When TiS in P-6m2 is calculated with HSE12s, the N(E) within ~0.4 eV of EF is 0.134 states/eV per atom. When Cu substituting for Ir in RuIr3 in Pm-3m (1 in 24) is calculated with r²SCAN, the N(E) within ~0.4 eV of EF is 0.850 states/eV per atom. When neutral barium on the bismuth site (Ba_{Bi}) in hexagonal BaAu3Bi3 in P63/m, hexagonal (28-atom cell) is calculated with r2SCAN+D3(BJ)-ATM, the N(E) within ~0.4 eV of EF is 0.365 states/eV per atom. We ran GGA-PBEsol on a substitutional silver impurity at the iron site (Ag_{Fe}) in tetragonal FeIn2Se4 in I-42m, tetragonal (1 in 5) and found that its N(E) within ~0.4 eV of EF is 0.314 states/eV per atom, its spin polarisation near the Fermi level is -75.03 %, its net spin magnetic moment per cell is 17 Bohr magnetons and its highest spin moment of any atom is 3.260 Bohr magnetons. We ran TM on a substitutional oxygen impurity at the nitrogen site (O_{N}) (next to 6 Hf) in trigonal Hf2ZrTiN4 in P3m1, trigonal (1 in 16) and found that its N(E) within ~0.4 eV of EF is 0.302 states/eV per atom. We ran GGA-PBEsol on monoclinic Ti16Nb4C15N in Cm, monoclinic and found that its N(E) within ~0.4 eV of EF is 0.378 states/eV per atom. When a substitutional copper impurity at the chromium site (Cu_{Cr}) in tetragonal MgCrIn5 in P4/mmm, tetragonal (1 in 4) is calculated with LDA, the N(E) within ~0.4 eV of EF is 0.449 states/eV per atom, the spin polarisation near the Fermi level is -2.34 %, the net spin magnetic moment per cell is 3.365 Bohr magnetons and the highest spin moment of any atom is 3.119 Bohr magnetons. We ran r²SCAN on a neutral Ta-on-Mo antisite in Ta7Mo in R-3m (32-atom cell) and found that its N(E) within ~0.4 eV of EF is 1.105 states/eV per atom.